NaLa2TaS4O2 [P1] / MACE-MPA-0+D3(BJ) (machine-learned potential) (remark: doubtful: the cell and its end members may not have kept one structure) / enthalpy of mixing ΔH_mix from the R3 end members NaLa2TaO6 and NaLa2TaS6 -51.86 meV per atom